We ran HISS on In2Ga2As3Sb (space group Fmm2) and found that its hole mass (harmonic mean over directions) is 0.112 m_e.
When Cu4SrP2 (space group R-3m) is calculated with r2SCAN+SOC, the density of states within about 0.2 eV of the Fermi level is 0.202 states/eV per atom.
We ran DFT-LDA on Pb3Zn3Se5Te (space group P3m1) (remark: doubtful: the gap is so narrow that the bands may be inverted) and found that its mean electron effective mass is 0.76 m_e.
We ran r2SCAN meta-GGA on chalcopyrite copper indium ditelluride (under +3.6% shear between [110] and [001]) and found that its lowest optical phonon at the zone centre (negative if imaginary) is 51.19 cm⁻¹.
We ran r2SCAN+SOC on Sn2TeS3 (space group R-3m) and found that its volume is 26 Å³/atom.
When Pt3SnS8 (space group C2/m) (cell parameters taken from SnPt3Se8) is calculated with HSE06+D3(BJ), the calculated band gap is 1.5 eV.
We ran HSE06 hybrid DFT on InGa2Al2N5 (space group Imm2) and found that its calculated smallest direct gap is 2.699 eV.
When CsRbTeF6 (space group P3) is calculated with DFT-LDA, the volume is 17 Å³/atom.
We ran DFT (PBEsol) on PdSrH6 (space group R-3m) and found that its volume is 10 Å³/atom.
We ran MACE-MPA-0 (machine-learned potential) on In3Ga5Sb8 (space group P3m1) and found that its formation energy is -0.1 eV/atom.
When TiClI3 (space group P63mc) is calculated with DFT-LDA, the volume is 36 Å³/atom.
We ran DFT (PBEsol) on β-strontium carbodiimide and found that its calculated smallest direct gap is 4.174 eV.
When WAg3O3F3 (space group R3) is calculated with DFT (PBEsol), the elastic constant C44 is 3.15 GPa.
When CaSr3Br8 (space group I4/mmm) is calculated with r2SCAN+D3(BJ)-ATM (remark: doubtful), the mean electron effective mass is 0.60 m_e.
When ZnIr2V (space group P4/mmm) is calculated with r2SCAN meta-GGA, the density is 15.20 g/cm³, the mean distance to the nearest neighbour is 2.613 Å, the lattice constant a is 2.826 Å, the lattice constant c is 6.851 Å and the mean distance from the Ir site to its 14 nearest neighbours is 2.801 Å.
We ran r2SCAN meta-GGA on ilmenite-type zinc metatitanate (space group R-3) (+1.2% (0001) biaxial strain) and found that its strain normal to the (0001) plane is -0.981 %.
We ran AM05 on SnGeO4 (space group Cmmm) (-1.5% (001) biaxial strain) and found that its calculated band gap is 0.5 eV.
We ran r2SCAN+D3(BJ) on AlAgMg2Te4 (space group I-42m) (remark: doubtful: it includes the strain energy of another functional's geometry) and found that its formation energy is -0.7 eV/atom.
We ran mBEEF on hcp gold (space group P63/mmc) and found that its density of states within about 0.4 eV of the Fermi level is 0.310 states/eV per atom.
When PdInAu2Sb2 (space group R3m) is calculated with HSE06 hybrid DFT, the volume is 23 Å³/atom.
When AgIn3As2Se2 (space group P-4m2) is calculated with r2SCAN+SOC, the volume is 28 Å³/atom.
We ran r2SCAN meta-GGA on Ag3P (silver(I) phosphide) (space group Pmmn) and found that its density of states within about 0.2 eV of the Fermi level is 0.162 states/eV per atom.
When ZrScY (space group I4mm) is calculated with optB88-vdW, the volume is 26 Å³/atom.
We ran r2SCAN meta-GGA on PdPt5 (space group P4/mmm) and found that its formation energy is 0.0 eV/atom.